Simulation summary

We ran r2SCAN+D4 on Va$_\text{In}^{0}$ (site 2 of 4) in InAlPSb (P1) (supercell of 32 atoms) (remark: doubtful: the moment doesn't fit the electron count, so bands are partly filled on this k-mesh) and found that its total magnetization of the cell is 1.909 μ_B and its maximum spin magnetic moment on a single atom is 0.304 μ_B. We ran rVV10 on S$_\text{I}$ (next to 3 Mg) in Mg$_{2}$VI$_{6}$ (P-1) (1 out of 24) and found that its total magnetization of the cell is 11 μ_B and its maximum spin magnetic moment on a single atom is 2.601 μ_B. We ran r²SCAN on Li$_\text{W}^{0}$ in FrLiWO$_{4}$ (I-4) (supercell of 28 atoms) (remark: doubtful: the cell's symmetry or starting geometry may have kept it from a lower structure) and found that its total magnetization of the cell is 5 μ_B and its maximum spin magnetic moment on a single atom is 1.042 μ_B. When Sr substituting for K in CsK2ScP2O8 (P-3m1) (1 in 4) is calculated with r2SCAN+D3(BJ)-ATM (remark: doubtful), the total magnetization of the cell is 0.440 μ_B and the maximum spin magnetic moment on a single atom is 0.441 μ_B. We ran optPBE-vdW on Li$_\text{Al}$ in chalcopyrite AgAlSe$_{2}$ (1 out of 8) (remark: doubtful: the moment doesn't fit the electron count, so bands are partly filled on this k-mesh) and found that its total magnetization of the cell is 1.49 μ_B and its maximum spin magnetic moment on a single atom is 0.100 μ_B. When Co$_\text{Ge}$ in Y$_{2}$GeO$_{5}$ (C2/c) (1 out of 4) is calculated with LDA, the total magnetization of the cell is 5 μ_B and the maximum spin magnetic moment on a single atom is 2.978 μ_B. We ran PBEsol on Va$_\text{Ba}^{0}$ (8-fold site) in Ba$_{3}$CrO$_{5}$ (I4/mcm) (supercell of 36 atoms) and found that its total magnetization of the cell is 6 μ_B and its maximum spin magnetic moment on a single atom is 1.164 μ_B. We ran BLYP on Sn substituting for Zn (site 2 of 2) in CdHg2Zn2Te5 (P1) (1 in 6) and found that its total magnetization of the cell is 0.002 μ_B and its maximum spin magnetic moment on a single atom is 0.000 μ_B. We ran PBEsol+U on Ni$_\text{W}$ in BaWO$_{4}$ (C2/c) (1 out of 4) and found that its total magnetization of the cell is 4 μ_B and its maximum spin magnetic moment on a single atom is 1.442 μ_B. We ran r²SCAN on a neutral Y vacancy (site 2 of 2) in MgY2HfO6 (R3) (40-atom cell) and found that its total magnetization of the cell is 3 μ_B and its maximum spin magnetic moment on a single atom is 0.668 μ_B. We ran r²SCAN on Au$_\text{Cu}$ in AgCuF$_{6}$ (R-3) (1 out of 4) and found that its total magnetization of the cell is 2 μ_B. When vanadium on the Ca site in CaWO$_{4}$ (I4$_{1}$/a) (1 out of 8) is calculated with r2SCAN+rVV10, the total magnetization of the cell is 3 μ_B and the maximum spin magnetic moment on a single atom is 2.338 μ_B.